Simulation summary

* ZrPtCuAl in F-43m: DFT-PBEsol electronic DOS in a window of about ±0.4 eV centered on the Fermi energy 0.390 states/eV per atom